DFT results

Crystal	Symmetry	System	measured	Method	Remark	Result
YScS$_{3}$	Cmcm	gap: HSE06, wavelength: 589, thickness: 500	-	PBEsol	-	calculated E$_{P}$ at the smallest direct gap 0.00 eV
CaMgZnN$_{2}$	P3m1	-	-	r2SCAN	-	conduction-band effective mass 0.20 m_0
CdCN2	R3m	-	-	GW (G0W0 from r²SCAN)	-	calculated energy gap 3.69 eV
BaC$_{4}$O$_{4}$	I4$_{1}$/a	-	-	r2SCAN	-	static ε$_{r}$ 8.2
orthorhombic MgSiN$_{2}$	Pna2$_{1}$	-	-	the Bethe-Salpeter equation (on r²SCAN's bands)	-	S$_{1}$ exciton binding energy (BSE) 0.356 eV; splitting between the lowest singlet and the lowest bright exciton 142 meV; energy spacing from the lowest singlet exciton (S$_{1}$) to the first nondark one 142 meV; total oscillator strength per unit volume of the lowest-energy bright exciton 0.98 per nm³; lowest bright exciton oscillator strength for optimally polarised light 2.9 per nm³; E(S$_{1}$) − E(T$_{1}$) 75.9 meV
BaLaIn2	Pmmn	-	-	PBE	-	atomic volume 37.2 Å^3/atom
Sc$_{2}$Sn$_{7}$	I-4m2	wavelength: 633, thickness: 10	-	PBEsol	-	colour coordinate b* 3; C* 4; total solar absorptance of a smooth, flat surface 24 %; visible light transmission (VLT) at 10 nm film thickness 19 %; energy width of the hyperbolic regime 0.00 eV; reflectance difference between polarizations at 633 nm 6 points
LaTcSi	P4/nmm	-	-	phonons alone in r²SCAN, at 300 K	-	electronic mean free path ℓ at T = 300 K 4.0 nm
Mg2InSbO6	R3	-	-	G0W0 from r²SCAN (with r²SCAN's spin-orbit coupling added)	-	calculated G0W0+SOC direct band gap 4.90 eV; lowest direct bandgap relative to the fundamental bandgap (one-shot GW with spin-orbit interaction) 0.11 eV
Ag$_{2}$Te	Cmcm	-	Ag2Te (P21/c): formation enthalpy = -0.124 eV/atom (298.15 K)	HSE06	-	ΔE$_{f}$ -0.14 eV per atom
Na$_{4}$Cd$_{2}$As$_{2}$O	I4/mmm	-	-	HSE06	-	net spin moment 0.00 Bohr magnetons per atom
NaDyTi$_{2}$O$_{6}$	Pmc2$_{1}$	-	-	r2SCAN	-	atomic volume 11.0 Å^3/atom
ZrRh$_{3}$C	Pm-3m	-	-	PBE	-	atomic volume 14.0 Å^3/atom
Cs$_{2}$CaSnH$_{6}$	P4mm	-	-	r2SCAN	-	calculated energy gap 0.62 eV
ScMo2B6	R-3m	-	-	r2SCAN	-	ΔE vs. competing phases 28 meV atom⁻¹; density of states at the Fermi level 0.20 per eV per atom
La2CdO2Se2	P42/nmc	-	-	r2SCAN	without LO-TO splitting	ω$_{max}$(Γ) 536 cm-1